Calculated properties

Y2CN2O2 (space group P6_3/mmc), +2.25% axial strain in the [0001] direction by HSE06 -> theoretical minimum direct energy gap 5.192 eV